Simulation summary

Compound & Space group & Case & Method & Remark & Result \\
\hline
reaction Al(N(CH3)2)(iPr-amd)* → Al(iPr-amd)* + N(CH3)2* on Al/Ni-terminated NiAl(110) & - & iPr-amd: N,N'-diisopropylacetamidinate & rev-vdW-DF2 & this method missed its lab check; the saddle has no imaginary mode on a rigid slab; the saddle is mainly another motion than the bond's breaking & activation barrier from the adsorbed reactant 1.02 eV \\
hydroxylated (0001) face of wurtzite-phase ZnO with bridging OH at an areal density of 5.6 nm⁻² & - & band of the skeletal bend at Mo bonded to Cl and four O (mixed with the Zn-O stretch of OH bonded to Mo and Zn; the lower in wavenumber of 2 such; one mode per cell) at the reacting site after the step O-H* + MoO2Cl2 → O-MoO2Cl* + HCl, 1.1 nm² surface cell & PBEsol & such values missed their lab check in r2SCAN+rVV10; the slab has an unscreened polarization field; the product may have lower forms & harmonic wavenumber 347 cm-1 \\
gaseous MoH2Cl3 & - & name: trichlorodihydridomolybdenum & binary-encounter-Bethe (BEB) theory on Hartree-Fock orbitals with an ωB97M-V threshold & not checked against measurements; Hartree-Fock's electronic state may differ from DFT's & electron-impact ionization rate coefficient (Maxwellian electrons, kT = 2 eV) 2.4e-16 m³/s; electron-impact ionization rate coefficient (Maxwellian electrons, kT = 3 eV) 2.3e-15 m³/s; electron-impact ionization rate coefficient (Maxwellian electrons, kT = 5 eV) 1.7e-14 m³/s; electron-impact ionization rate coefficient (Maxwellian electrons, kT = 10 eV) 9.4e-14 m³/s \\
gas-phase negative ion formation via e⁻ + AsI2 → AsI⁻ + I & - & - & B2GP-PLYP-D3(BJ)//ωB97X-D3(BJ) & not checked against measurements & thermochemical threshold energy at 0 K 0.55 eV \\
β-Si3N4(0001) surface with 6.0 NH2 and 6.0 NH groups per nm² & - & C atom (in C2H7GaN; bonded to 2 H, C and Ga) of the adsorbed product of the step N-GaEt2* + NH3 → N-GaEt(NH2)* + C2H6 (earlier: GaEt3 binds at N-H and loses Et as C2H6), surface concentration Γ = 0.67 nm⁻² & PBEsol ΔSCF on r2SCAN+rVV10 geometries & its lab check passed, but had no case like this; the product may have lower forms & core-level C 1s binding energy (from the vacuum level of the adsorbate-free surface, calibrated to one measured line) 288.07 eV \\
wurtzite AlN with Ca on 16.7% of the cation sites and Ge on 16.7% of the cation sites & - & stress-free, one quasi-random Al32Ca8Ge8N48 cell & r2SCAN+rVV10 & - & mean Bader charge of Al 2.49 e; mean Bader charge of Ca 1.43 e; mean Bader charge of Ge 2.03 e; mean Bader charge of N -2.24 e \\
gaseous Zn(iPr)2⁻ & - & doublet, anion of: diisopropylzinc & ωB97X-D3(BJ) & the ion is at best metastable & zero-point energy 4.988 eV \\
Rh2Si & Pnma & Rh-rich by 0.2 at.% & RPBE + transition-state theory with r2SCAN vibrations & the same calculation in r2SCAN missed its lab check on diffusion in compounds; a lower path may exist & Arrhenius activation energy at 300 °C of the net-transport (not tracer) diffusivity of Si (along b) 2.80 eV; log10 of the net-transport (not tracer) diffusivity of Si in cm²/s at 100 °C (along b) -40.9; log10 of the net-transport (not tracer) diffusivity of Si in cm²/s at 300 °C (along b) -28.2; log10 of the net-transport (not tracer) diffusivity of Si in cm²/s at 400 °C (along b) -24.4 \\